Computed values

DD-PBE0 on HSE06 geometries run on m-zirconia, tantalum–lanthanum complex (Ta_{Zr}–La_{Zr}), charge +1, spin 1/2, about C1 symmetry, nucleus: Zr with 7 O at 2.01 to 2.71 Å, 2.71 Å from the atom with the most spin (remark: hardly checked against measurements for such a metal; a lower, rearranged state exists; the isotropic part is numerically unsure by about 3 MHz; the isotropic part lacks core polarization) finished: isotropic ⁹¹Zr hyperfine coupling a = 8.24 MHz